Computed values

compound, symmetry, method, result
SrMg₃Ir, P4/nmm, r2SCAN, avg. Bader vol. (Sr) 23.9 Å3; avg. Bader vol. (Mg) 11.3 Å3; avg. Bader vol. (Ir) 71.2 Å3
C₆H₆N₂O, P2₁/c, r2SCAN+rVV10 shifted to the HSE06 gap, long-wavelength limit of the optical refractive index n∞ 1.78; high-frequency relative permittivity 3.16; index of refraction at 589 nm 1.82; birefringence in the long-wavelength limit 0.380; double refraction for 589 nm light 0.417; Abbe number Vd 26
BaCuScTe₂Se, Cmcm, r2SCAN+rVV10, "5p-projected electron count per Ba site in the occupied bands 6.0; barium 5p band centre (filled states only, valence band top at zero) -13.61 eV; 3d-projected electron count per Cu site in the occupied bands 9.8; copper 3d band centre (filled states only, valence band top at zero) -2.30 eV; 3d-projected electron count per Sc site in the occupied bands 1.7; scandium 3d band centre (filled states only, valence band top at zero) -2.71 eV"
TiV2Mo, P4/mmm, r2SCAN, Bader partial charge averaged over Ti sites 0.79 e; Bader partial charge averaged over V sites 0.06 e; Bader partial charge averaged over Mo sites -0.91 e
Sc₄Pd₂AgAu, R3̄m, r2SCAN, elastic stiffness constant C11 158 GPa; elastic stiffness constant C12 90.0 GPa; elastic stiffness constant C13 86.8 GPa; elastic stiffness constant C33 159 GPa; elastic stiffness constant C44 29.6 GPa; elastic stiffness constant C14 -4.5 GPa
Ca₃Ir₂B, C2/c, r2SCAN, product of resistivity and electron mean free path along the least favourable axis 46.8 ×10⁻¹⁶ Ω m²
C₁₂H₁₂ClNO₃, P1̄, r2SCAN+rVV10, elastic shear modulus 5.9 GPa; Young's modulus 15.4 GPa; Poisson coefficient 0.32; D_calc 1.52 g/cm3; incompressibility K 12.4 GPa; universal anisotropy factor AU 5.9
NaLi₂IrCl₈, P1̄, HSE06, maximum magnitude of the atomic-sphere moment μ(Ir) 0.95 μ_B; maximum magnitude of the atomic-sphere moment μ(Cl) 0.14 μ_B
MgMn₂O₄ (magnesium manganese(III) oxide), Cc, r2SCAN+U, ΔE to next VB (same spin) 0.04 eV
Rb2NaAsO4, P21/m, r2SCAN, NN As–O separation 1.69 angstrom; NN Na–O separation 2.25 angstrom; NN Rb–O separation 2.78 angstrom
HfVMo, Imma, r2SCAN, 5d-projected local density of states at the Fermi level per eV per hafnium atom 0.89; 3d-projected local density of states at the Fermi level per eV per vanadium atom 1.48; 4d-projected local density of states at the Fermi level per eV per molybdenum atom 0.42
AuInSe₂, C2, r2SCAN+rVV10, avg. Bader vol. (Au) 27.7 Å3; avg. Bader vol. (In) 20.3 Å3; avg. Bader vol. (Se) 28.6 Å3